DFT results

| crystal | symmetry | case | functional | remark | result |
|---|---|---|---|---|---|
| the reaction Ru(cyclo[C(CH2)CHCHCHCH])(MeCp)* → Ru(MeCp)* + cyclo[C(CH2)CHCHCHCH]* on Ru(0001) | - | - | RPBE//rev-vdW-DF2 | - | activation barrier from the adsorbed reactant 0.11 eV |
| Cu | Fm-3m | freestanding 4.95 nm thick membrane with (111) surface orientation, made, 24-monolayer film, J ∥ [10-1], 300 K | r2SCAN meta-GGA | not checked against measurements | ballistic conductance per width (Fermi level shifted by -0.2 eV) 72.9 G₀/nm; ballistic conductance per width (Fermi level shifted by -0.1 eV) 73.2 G₀/nm; ballistic conductance per width (Fermi level shifted by +0.1 eV) 74.2 G₀/nm; ballistic conductance per width (Fermi level shifted by +0.2 eV) 74.2 G₀/nm |
| surface-hydroxylated m-HfO2(-111) (2.3 OH_t and 2.3 OH_br per nm²) | - | surface Hf atom (bonded to 6 O and H; 1.6 Å below the adsorbate-free surface's top heavy atom; one of 2 alike) beside intact adsorbed SiH3(NiPr2), areal coverage of 0.76 per square nanometer | PBEsol ΔSCF on r2SCAN+rVV10 geometries | its lab check passed, but had no case like this; less sure for a transition metal in a compound | core-level Hf 4f7/2 binding-energy shift (relative to the substrate's own line) 0.04 eV |
| gaseous CrO2(OH)2 | - | name: dihydroxodioxochromium | ωB97M-V//ωB97X-D3(BJ) | - | O 2p share of the orbital emptied by vertical ionization 98 %; root-mean-square radius of the orbital emptied by vertical ionization 1.5 Å |